Simulation summary

Compound	Symmetry	Case	Theory	Remark	Result
zirconium titanium tin selenide (ZrTi2SnSe8)	P2/m	-	r2SCAN+D3(BJ)	-	atomic volume 24 Å³/atom
potassium copper hydride (KCuH2)	C2/m	(110) surface plane, 4.2 Å thick film	LDA	doubtful: it includes the strain energy of another functional's geometry	specific surface energy 0.7 J m-2
strontium gold antimonide (Sr2AuSb)	Fm-3m	(110) surface plane, 11.0 Å thick film	HISS+SOC	-	computed smallest valence-to-conduction band gap at the same k-point 0.917 eV
barium iridium aluminum oxide (BaIrAlO6)	P312	(11-20) surface plane, 10.1 Å thick film	TM	-	electron affinity (EA) 5.5 eV
Mn4Co2SiGe	P-4m2	-	vdW-DF2	doubtful: it includes the strain energy of another functional's geometry	ΔH_mix relative to Mn2CoGe (F-43m) and Mn2CoSi (F-43m) -0.244 meV atom⁻¹
(11-20) Zr3NbC2N2 surface	P-6m2	4.8 Å thick film	r²SCAN	-	WF 3.5 eV
MgY2Sn9 intermetallic	P4/mmm	V_Y^0 center, pure-element reservoirs, 24-atom supercell	r2SCAN+D3(BJ)-ATM	-	formation energy 2.3 eV
AuCu2Sn3 intermetallic	R-3c	V_Sn^0 center, simulation box of 24 atoms	SG4	-	N(E) within ~0.4 eV of EF 0.368 states/eV per atom